Q: What does r2SCAN give for In_P near the Al$_{2}$O$_{3}$/In-terminated InP(001) interface (1.1 Å into the InP from interface 2, the lower cation-terminated (001) face of InP against Al2O3, at a site bonded to 4 In) (remark: one site in one model; a metastable level in HSE06; includes a wider rearrangement of the stack; the same calculation in HSE06 missed its lab check)?
A: The +4/+3 trap level above the InP valence band edge is 0.21 eV, the +2/+1 trap level above the InP valence band edge is 0.71 eV and the +1/0 trap level above the InP valence band edge is 0.56 eV.